First-principles data

YRu2Sb2 in I4/mmm was studied in PBEsol+SOC (remark: doubtful: it includes the strain energy of another functional's geometry), where its E_form equals -0.38 eV per atom.
Within GW (G0W0@r2SCAN), Ba₄RhAsCl₂ in P2/m is found to have a theoretical bandgap energy of 1.55 eV.
ZnTiO₃ in Cmc2₁ was studied in r2SCAN+D3(BJ) (remark: without LO-TO splitting), where its highest phonon wavenumber at q = 0 (without LO–TO splitting) equals 781 cm^-1.
Within HSE06 hybrid DFT, K2AlInTe4 in I-42m (remark: without LO-TO splitting) is found to have a highest phonon wavenumber at q = 0 (without LO–TO splitting) of 309 cm^-1.
Mg₃Hg₄S₅Se₂ in R3m was studied in r2SCAN meta-GGA, where its volume equals 25.6 Å³/atom.
CsRbZn₂Bi₂ in P4mm was studied in r2SCAN meta-GGA, where its E_form equals -0.34 eV per atom.
Within OFR2, FeC₂N₂SeS in Cm (remark: not the ground state) is found to have a maximum site-projected spin moment of 3.408 μ_B.
HfSn₃O₈ in P4̄m2 (-1.5% uniaxial strain along [001]) was studied in DFT (PBEsol) (remark: without LO-TO splitting), where its highest phonon wavenumber at q = 0 (without LO–TO splitting) equals 733 cm^-1.
Within LDA+SOC, CuAl in P4/mmm is found to have a density of states N(E) averaged over approximately E_F ± 0.2 eV of 0.303 states/eV per atom.
Within r2SCAN meta-GGA, GeSiC2 in R3m (at 15 GPa) is found to have a lattice constant a of 3.080 Å, a unit cell dimension c of 15.80 Å, a crystal density of 4.785 g cm⁻³, an average distance from each atom to its closest neighbor of 1.738 Å, a minimum distance from Si to its nearest neighbors of 1.883 Å and a d_max from Si to its first coordination shell of 1.883 Å.
Zr3S5Se in Cm was studied in rVV10, where its volume equals 23.6 Å³/atom.
NaRbKSb in F4̄3m was studied in DFT (PBEsol) (remark: without LO-TO splitting), where its highest phonon wavenumber at q = 0 (without LO–TO splitting) equals 118 cm^-1.
Within PET-OMAD-S (machine-learned potential), GaAl3N4 in Cm is found to have a volume of 10.7 Å³/atom.
MgCd₂Se₃ in Cmc2₁ was studied in r2SCAN meta-GGA, where its ε(0) equals 8.6.
In experiments on TiO2 (phase not stated), the formation enthalpy is -939.7 kJ/mol, or -3.246 eV/atom (298.15 K). Within DFT-LDA, TiO2 in P3221 is found to have an E_form of -3.22 eV per atom.
Within HSEsol, ordered Sn₀.₂₅Si₀.₂₅Ge₀.₅ in Pmm2 (at 1.5 GPa) is found to have a theoretical direct gap E_g,dir of 0.616 eV.
Within DFT (PBEsol), ScTa₅ in P6̄2m (remark: without LO-TO splitting) is found to have a highest phonon wavenumber at q = 0 (without LO–TO splitting) of 211 cm^-1.
Within LDA (VWN), Ag2SbTe in P-6m2 is found to have a density of states N(E) averaged over approximately E_F ± 0.2 eV of 0.508 states/eV per atom.
PbZn3Te4 in R3m was studied in r2SCAN+rVV10, where its E_form equals -0.42 eV per atom.
PbGeSi₃ in R3m was studied in r2SCAN meta-GGA, where its volume equals 24.1 Å³/atom.
Within AM05, InAl₄Sb₄As in R3m is found to have an E_form of -0.13 eV per atom.
ordered Ge₀.₂₅Si₀.₇₅ in Cmcm was studied in DFT (PBEsol), where its bulk modulus equals 87 GPa.
When Ti3Ta (phase not stated) is measured, the band gap is 0 eV (a metal, no gap). Ti₃Ta in Cmcm was studied in WC, where its theoretical bandgap energy equals 0.00 eV.
chalcopyrite CdSiP₂ was studied in r2SCAN meta-GGA, where its Hill-averaged shear modulus G_H equals 43.02 GPa, its E_Hill equals 110.2 GPa, its C11 equals 128.2 GPa, its C12 equals 59.22 GPa, its C13 equals 67.46 GPa and its C33 equals 110.6 GPa.